DFT results

When [Cr(NH$_{2}$OH)(OH)(H$_{2}$O)$_{4}$]²⁺ dissolved in water (octahedral, quartet, ligand bound by 1 O on N, protonated at amine N; ligand, in any protonation state: hydroxylamine) is calculated with B3LYP-D4/C-PCM with 12 explicit outer waters, the mean bond length from Cr to the ligand's O on N is 1.975 Å, the average chromium–hydroxide bond distance is 1.929 angstrom, the ⟨r(Cr–OH2)⟩ is 2.027 angstrom, the number of solute–outer water hydrogen bonds with the solute as donor is 9 and the count of accepted hydrogen bonds from outer-sphere water is 3.